With transition-state theory on optB88-vdW//r²SCAN+rVV10, we obtain for HfCl4 adsorbed on a full inhibitor layer of acetic acid (bound by AcOH → C2H3O* + O* + ½ H2; 3.9 per nm²) on pristine Mo(110) (1.54 nm² cell, gas at 10 Pa) (remark: not checked against measurements; with estimated vibrations) a base-10 logarithm of the equilibrium fractional coverage of the intact adsorbate at 250 °C, without reactions of 0.0.
With LAK on r²SCAN geometries, we obtain for 4H-SiC (P63mc) doped with germanium to 1.3×10²¹ cm⁻³ (2.78% of the silicon sites) (periodic array of neutral dopants, site beside 4 C (hexagonal), at the undoped r2SCAN lattice, site symmetry 3m, no spin-orbit coupling) (remark: not checked against measurements; another form is close in energy, and other methods may prefer it) an rms electron–impurity matrix element times supercell volume at momentum transfer 0.79 Å⁻¹, 0.40 eV from the band edge of 6 eV Å³.
Calculations on the aqueous cleavage of the Si-O bond of Si(OH)3-OSiH3 (a cluster model of SiO2) by water (helped by ethylenediamine) (3 further explicit waters, etchant at 1 mol/L, associative path) with PBE0-D3(BJ)/SMD//B3LYP-D4 (remark: this method missed its lab check) yield an activation free energy at 25 °C (largest rise from the reactants or any earlier minimum) of 57.7 kJ mol⁻¹ and a decadic logarithm of the Eyring–Polanyi rate per bond in s⁻¹ at 25 °C with etchant at 1 mol dm⁻³ of 2.7.
Calculations on an O atom (bonded to H and O, and to Zn of the surface; donating an H bond to O) of intact adsorbed H2O2 on bare a-InGaZnO4 (coverage 0.86 per nm²) with HSE06 ΔSCF on r²SCAN+rVV10 geometries (remark: not checked against measurements; one small patch, and a learned potential made the glass; at best metastable, as a reacted form is lower; less sure, as electrons probably drifted into a level that the hole pulls down) yield an O 1s core-level shift with respect to O bound to H and another O in gaseous H2O2 of -1.30 eV.
With HSE06 hybrid DFT, we obtain for W at the Ga position in beta-gallium oxide [C2/m] (charge +2, spin 1/2, on the Ga site with 6 O at a mean 2.00 Å, about Cs symmetry, nucleus: W with 6 O at 1.91 to 2.07 Å, part of the defect and with the most spin) an atomic spin population (Voronoi partitioning) of 0.760 electrons, an atomic s spin population ρs (PAW sphere) of 0.057 electrons, a site-projected net spin of p character (PAW sphere) of 0.002 electrons, a Nd↑ − Nd↓ in the atom's PAW sphere of 0.748 electrons and a f component of the site's PAW-sphere spin magnetisation of 0.001 electrons.
With r2SCAN meta-GGA, we obtain for an O atom (bonded to 2 In and 2 Zn; 3.94 Å from the defect) at interstitial H (charge -1; as H on metal; nearest metals Zn at 1.7 Å, In at 1.9 Å, Zn at 2.5 Å, Ga at 3.0 Å and In at 3.1 Å) in amorphous In-Ga-Zn oxide (In:Ga:Zn = 3:1:1) (remark: such values missed their lab check; a learned potential made the glass; usually not the lowest form at this charge) a ¹⁷O NMR quadrupolar coupling parameter C_Q of -2.29 MHz and an asymmetry parameter η of the electric field gradient tensor of 0.53.
With HSE06-D3(BJ)//r²SCAN+rVV10, we obtain for the reaction O-Hf(NEtMe)3* + H2Se → O-Hf(NEtMe)2(SeH)* + HNEtMe (co-reactant's ligand exchange; following O-H* + Hf(NEtMe)4 → O-Hf(NEtMe)3* + HNEtMe; the grafted Hf is bonded to one O and one OH of the surface) on alpha-cristobalite SiO2 (101) surface, single silanol coverage 4.9 /nm² (1.63 nm² cell) (remark: r2SCAN+rVV10 missed its lab check on barriers; a lower path may exist; other bonds change too) an Ea,rev (from adsorbed products) of 0.76 eV.
Calculations on an As interstitial defect in α-alumina (charge +3, no free-carrier scattering, 1e20 defects/cm³, averaged over directions) with HSE06 (partly with r²SCAN force constants) + T-matrix and Boltzmann transport (remark: the same calculation in r2SCAN missed its lab check on dopants that give free carriers; the defect's scattering is probably a little low) yield a κph at T = 200 K of 39.1 W/(m K), a κph at T = 400 K of 18.7 W/(m K) and a κph at T = 600 K of 13.2 W/(m K).